Calculations on the reaction O-H* + Hf(NMe2)4 → O-Hf(NMe2)3* + HNMe2 (Hf(NMe2)4 = tetrakis(dimethylamido)hafnium) at a full inhibitor layer of isopropanol (bound by iPrOH + OH* → C3H7O* + H2O; 5.0 per nm²) on OH-terminated amorphous HfO2 (6.7 OH nm⁻²) (A = 1.19 nm² per cell) with r2SCAN+rVV10 (remark: not checked against measurements; from a constrained structure, not a true saddle; one patch of a glass that a learned potential made) yield a ΔE‡ relative to the separated reactants of 3.45 eV, an energy barrier with respect to the adsorbed state of 4.19 eV and a change in transition-state energy due to the inhibitor (inhibited − uninhibited, most favorable site on each) of 5.50 eV.